r2SCAN meta-GGA run on orthorhombic WMo₂ (Cmmm, no. 65) finished: states at Fermi level with spin-orbit coupling = 0.48 per eV per atom
r2SCAN meta-GGA run on CaPd4P2 (Cmmm) finished: unscreened plasma energy of free electrons = 3.73 eV, least unscreened plasma energy over polarisations = 3.40 eV, lowest plasmon = 14.27 eV, plasmonic quality −ε1/ε2 at 633 nm = 0.27, sunlight absorbed by an opaque piece = 39 %, daylight through a 10 nm film = 31 %
r2SCAN+U run on Nd2CuO4 (Cmce) finished: nearest neighbours (Cu–O) = 1.91 Å, nearest neighbours (Nd–O) = 2.29 Å
r2SCAN meta-GGA run on trigonal Zr₂Rh₃Zn (P-3m1, no. 164) finished: interband ε2 (0.5 eV) = 55, interband ε2 (0.75 eV) = 34, interband ε2 (1 eV) = 26, interband ε2 (1.25 eV) = 22, interband ε2 (1.5 eV) = 21, interband ε2 (2 eV) = 13
r2SCAN meta-GGA run on Sr12MgZn6 (Im-3) (remark: metallic, and in good metals electrons carry most of the heat) finished: bulk over shear modulus = 1.72, longitudinal sound speed = 3.08 km/s, transverse sound speed = 1.76 km/s, mean sound speed = 1.96 km/s, Debye temperature = 172 K, minimum lattice thermal conductivity = 0.32 W/(m K)
r2SCAN+rVV10 run on orthorhombic La₅Au₂O₂ (Fmmm, no. 69) finished: shear modulus = 21.5 GPa, Young's modulus = 58.8 GPa, Poisson ratio = 0.36, density = 7.87 g/cm³, hydrostatic bulk modulus = 72.2 GPa, universal anisotropy index = 0.14
r2SCAN meta-GGA run on tetragonal HfTi₂Zn₃ (P4/mmm, no. 123) finished: states at Fermi level with spin-orbit coupling = 0.24 per eV per atom, cohesive energy with spin-orbit coupling = 3.52 eV/atom
r2SCAN meta-GGA run on Hf2Pd4In3 (P-3m1) finished: reflectance (450 nm) = 43 %, reflectance (550 nm) = 45 %, reflectance (633 nm) = 46 %, reflectance (650 nm) = 47 %